Simulation summary

Within HSE06 hybrid DFT, LiAgAl<sub>2</sub>S<sub>4</sub> [I-4] is found to have a computed direct gap E<sub>g</sub>^dir of 4.18 eV. Within HSE06 hybrid DFT, ZnTaO3F [P-1] is found to have a computed VBM–CBM gap of 5.81 eV. Within r2SCAN meta-GGA, NbRuSi [Ima2] is found to have an enthalpy of formation of -0.71 eV per atom. Within r2SCAN+rVV10, Hg<sub>3</sub>Re<sub>2</sub>O<sub>8</sub> [P-1] is found to have an atomic volume of 17.9 Å³/atom. double perovskite Ba<sub>2</sub>InTaO<sub>6</sub> was studied in GW (G₀W₀@r2SCAN), where its computed VBM–CBM gap equals 6.35 eV. L12 TaRh3 [Pm-3m] was studied in DFT (PBE), where its density ρ equals 13.80 g/cm3, its ΔE vs. competing phases equals -177 meV/atom, its atomisation energy per atom equals 6.94 eV per atom and its DOS(E<sub>F</sub>) equals 0.52 per eV per atom. Within HSE06 hybrid DFT, Li<sub>4</sub>TiO<sub>4</sub> [P-43m] is found to have an enthalpy of formation of -2.40 eV per atom. Within an optimally tuned hybrid (PBE-based), MgBrCl [P21/c] is found to have a tuned amount of Fock exchange in the short range of 48.3 % and a Wannier spread Ω of the orbital used for tuning of 1.72 Å².